Q: What does transition-state theory on optB88-vdW//r2SCAN+rVV10 (no better than guessing on published processes) give for the initial uptake of HfCl4 after the inhibitor (dimethylamino)trimethylsilane (100 Pa; a full layer wherever it stays) on Ru(0001), with a full layer of H in fcc hollows versus amorphous SiO2 with 4.1 OH per nm² (p_precursor = 10 Pa) (remark: r2SCAN+rVV10 missed its lab check on sticking probabilities; first steps on ideal surfaces, not a film's selectivity; one patch of a glass that a learned potential made; the limits are for a further step that takes 1 s or no time; the slab has a lower form; this approach missed its lab check on selectivity; uptake on SiO2 may be too high)?
A: The lower limit of log10 of the uptake rate on H-covered Ru over that on SiO2 (150 °C) is -5.2, the lower limit of log10 of the uptake rate on H-covered Ru over that on SiO2 (250 °C) is -6.5, the upper limit of log10 of the uptake rate on H-covered Ru over that on SiO2 (150 °C) is -0.1 and the upper limit of log10 of the uptake rate on H-covered Ru over that on SiO2 (250 °C) is 0.1.